## pre-reactive complex for gas-phase ligand exchange between PtH(CH3)(CO)2 and AlH3 to form PtH2(CO)2 and AlH2(CH3), 2S+1 = 1
ωB97X-D3(BJ) results
length of the Pt–C bond that is cleaved in the reaction: 2.08 Å
Mayer bond order of the Pt–C bond broken in the reaction: 0.84
length of the Al–H bond that is cleaved in the reaction: 1.60 Å
Mayer bond order of the Al–H bond broken in the reaction: 0.90
Pt–H separation for the bond created by the reaction: 3.11 Å
MBO of the Pt–H bond that forms in the reaction: 0.04